DFT results

Ge2BiSbTe5 (space group Cm, No. 8) by DFT-HSE06 → volume per atom 32 Å³ per atom
BaSr5SO3Te2 (space group Cm, No. 8) by DFT-r2SCAN → volume per atom 26 Å³ per atom